Na3AgO (Pm-3m) by hybrid DFT (HSE06) => computed electronic band gap 0.47 eV
SnTa2MoS6 (P6_322, hexagonal) by hybrid DFT (HSE06) => computed electronic band gap 1.06 eV
KInI2 (P4/mmm) by hybrid DFT (HSE06) => computed electronic band gap 2.08 eV
NiSe2I2Br4 (P-1, triclinic) by r²SCAN+rVV10 => computed electronic band gap 0.93 eV
Ni3Fe3O8 (R-3m, rhombohedral) by DFT (r2SCAN) => computed electronic band gap 0.00 eV
Li3Pt2 (R-3m) by DFT (r2SCAN) => computed electronic band gap 0.00 eV
TlYF6 (P-6m2, hexagonal) by hybrid DFT (HSE06) => computed electronic band gap 3.63 eV
pentasodium aluminate (C2/c, monoclinic) by DFT (PBE) => computed electronic band gap 2.24 eV
Na2FeO3 (C2/c, monoclinic) by DFT (r2SCAN) => computed electronic band gap 1.47 eV
ScTa3C4 (Pm-3m, cubic) by DFT (r2SCAN) => computed electronic band gap 0.00 eV
Tb4AsTe3 (I4/mmm, tetragonal) by r²SCAN+rVV10 (remark: 4f levels left out) => computed electronic band gap 0.00 eV
BaSrPI (P2_1/m, monoclinic) by DD-RSH-CAM with spin-orbit coupling => computed electronic band gap 2.65 eV
CoNS (Pca2_1, orthorhombic) by DFT (r2SCAN) => computed electronic band gap 1.31 eV
Mn2Co (I4/mmm, tetragonal) by DFT (r2SCAN) => computed electronic band gap 0.00 eV
TaSbO3 (C2/m, monoclinic) by r²SCAN+D4 => computed electronic band gap 0.99 eV
Tl2Ag2TiS4 (I-42m, tetragonal) by hybrid DFT (HSE06) => computed electronic band gap 2.60 eV
BaAgP (P6_3/mmc, hexagonal) by DFT (r2SCAN) => computed electronic band gap 0.41 eV
CsAu3Se2 (P-3m1, trigonal) by HSEsol => computed electronic band gap 2.51 eV
LiCuMn3O12 (P1, triclinic) by DFT (PBE) => computed electronic band gap 0.48 eV
CrVO3 (P21/c) by r²SCAN+U => computed electronic band gap 0.81 eV
lithium metagermanate (C2, monoclinic) by DFT (r2SCAN) => computed electronic band gap 4.02 eV; vs experiment: Li2GeO3 (phase not stated): optical gap 6.0 eV (approximate value, photoluminescence)
LuSiH4Cl3 (R-3, rhombohedral) by GW (G0W0 from r²SCAN) => computed electronic band gap 8.36 eV
Rb3IO5 (Cmcm) by hybrid DFT (HSE06) => computed electronic band gap 4.00 eV
Li2MgSiSe4 (Pmn2_1, orthorhombic) by hybrid DFT (HSE06) => computed electronic band gap 3.54 eV